(103) Mo1 Nb3 surface [P4/mmm] by r²SCAN => surface energy γ 2.56 J/m^2
(10-11) Cs4 H6 Sr1 surface [R-3c] by r²SCAN => surface energy γ 0.22 J/m^2
(0001) rhombohedral Ge<sub>4</sub>Sb<sub>2</sub>Te<sub>7</sub> surface by r²SCAN+D4 => surface energy γ 0.13 J/m^2
(10-11) Os1 Ta2 V3 surface [P6<sub>3</sub>/mmc] by r²SCAN => surface energy γ 3.28 J/m^2
(40-1) Lu16 O15 S1 Se8 surface [Cm] by r²SCAN => surface energy γ 0.71 J/m^2
(10-10) Al5 Ba1 surface [P6/mmm] by PBEsol => surface energy γ 0.90 J/m^2
(001) Al1 Fe7 O32 P8 surface [P1] by r²SCAN+U => surface energy γ 0.68 J/m^2
Nd2CuSn6 [Cmmm], (110) surface by r²SCAN => surface energy γ 0.82 J/m^2
(210) Ag1 In1 surface [Pnma] by RPBE => surface energy γ 0.29 J/m^2
Mg16Sn8Ge8P31N [P1], (11-1) surface by r²SCAN => surface energy γ 0.80 J/m^2
Ti5Al2CN2 [R3m], (01-12) surface by r²SCAN => surface energy γ 1.90 J/m^2
(13-1) As3 Cu1 Ge2 surface [Cc] by r²SCAN+rVV10 => surface energy γ 0.85 J/m^2
(101) As1 P1 V1 W1 surface [Pmn2<sub>1</sub>] by r²SCAN+rVV10 => surface energy γ 1.87 J/m^2
(10-1) Ag1 B4 C16 N16 Zn1 surface [C2/m] by r²SCAN+rVV10 => surface energy γ 0.22 J/m^2
La2NiO4 [I4/mmm], (103) surface, no spin by r²SCAN => surface energy γ 0.91 J/m^2
Ba8Sr8PbTi15O48 [Imm2], (100) surface by r²SCAN (remark: may be polar) => surface energy γ 1.47 J/m^2
(110) K1 O6 Sr1 Ta2 surface [P4/mmm] by r²SCAN+rVV10 => surface energy γ 1.41 J/m^2
(10-10) In1 O19 Ta7 surface [P-6c2] by r²SCAN => surface energy γ 1.17 J/m^2
(011) Fe1 Mn3 surface [Pmmm] by r²SCAN => surface energy γ 2.17 J/m^2
(10-1) Ru1 Te2 Th3 surface [C2/m] by r²SCAN+rVV10 => surface energy γ 0.95 J/m^2
(130) Ba1 O4 Tm2 surface [Cmcm] by r²SCAN => surface energy γ 0.82 J/m^2
(120) orthorhombic perovskite HoGaO<sub>3</sub> surface by PBEsol => surface energy γ 1.49 J/m^2
Hf2TcPt [Fm-3m], (110) surface by r²SCAN => surface energy γ 1.92 J/m^2
(116) Cu2 P1 Ti1 surface [I4<sub>1</sub>/amd] by r²SCAN => surface energy γ 1.37 J/m^2